Calculated properties

When PaB12 (Fm-3m) is calculated with r2SCAN, the shear modulus is 232 GPa and the Young's modulus is 530 GPa. We ran HSE06 on Gd3NSe3 (#62) and found that its calculated least direct gap is 1.86 eV. When VMo3Sb4O4F36 (#1) is calculated with r²SCAN+rVV10, the density is 3.89 g/cm³, the energy above competing phases is 31 meV/atom and the cohesive energy is 4.13 eV/atom. When the (103) surface of In2TeS2 (#109) is calculated with r2SCAN, the surface energy is 0.49 J/m². We ran r2SCAN on the (001) surface of Nb15SiB16 (Cmm2) and found that its surface energy is 2.91 J/m². When Na2CuP (#63) is calculated with an optimally tuned hybrid (PBE-based, with a spin-orbit correction), the calculated excess of the least direct gap over the band gap, by the optimally tuned hybrid is 0.17 eV. We ran r²SCAN+rVV10 on rhombohedral thulium carbodiimide and found that its density is 4.54 g/cm³ and its energy above competing phases is 17 meV/atom. When the (150) surface of Hf2ZnN (Cmcm) is calculated with RPBE, the adsorption energy of whole N2 in RPBE is -1.27 eV. When calcium scandate (#62) is calculated with r2SCAN, the density is 3.92 g/cm³, the energy above competing phases is -17 meV/atom and the cohesive energy is 6.76 eV/atom. In experiments on it, the density is 3.89 g/cm³. We ran r2SCAN on Ta4GaSi (#125) and found that its volume is 16.4 Å³ per atom. We ran r2SCAN on the (110) surface of Cu16Cd7BeSi8S32 (#8) and found that its surface energy is 0.31 J/m². When Bi2O2(TeO3) (#39) is calculated with r²SCAN+D4, the shear modulus is 30 GPa and the Young's modulus is 75 GPa.